DFT results

Zr2Hf2N3 in #160, -1.6% [0001] uniaxial strain by r²SCAN → average strain perpendicular to the loading direction 0.424 %
In3NiAg12 in #123, -2.4% [001] uniaxial strain by r²SCAN → average strain perpendicular to the loading direction 1.162 %
Ge2Te3 in #162, +1% [0001] uniaxial strain by r²SCAN+rVV10 → average strain perpendicular to the loading direction -0.139 %
tetragonal dimolybdenum nitride, +2.4% [110] uniaxial strain by r²SCAN → average strain perpendicular to the loading direction -0.727 %
1T-titanium(IV) sulfide in #164, +2% [0001] uniaxial strain by r²SCAN+D3(BJ) → average strain perpendicular to the loading direction -0.104 %
SnTi2 in #194, -3% [11-20] uniaxial strain by r²SCAN → average strain perpendicular to the loading direction 0.948 %
ZnMg7 in #187, +0.5% [1-100] uniaxial strain by GGA-PBEsol → average strain perpendicular to the loading direction -0.107 %
Zn2MgO3 in #156, +2.4% [11-20] uniaxial strain by r²SCAN → average strain perpendicular to the loading direction -0.912 %
9R-barium ruthenate, +0.75% [1-100] uniaxial strain by r²SCAN → average strain perpendicular to the loading direction -0.204 %
WCo4NiSi9 in R3m, -3.6% uniaxial strain along [1-100] by r²SCAN → average strain perpendicular to the loading direction 1.120 %
CoPdAu2In in P3m1, +1% uniaxial strain along [0001] by r²SCAN → average strain perpendicular to the loading direction -0.388 %
Sb4S3Se2Te in P3m1, -1.5% uniaxial strain along [1-100] by HSE06+D3 → average strain perpendicular to the loading direction 0.492 %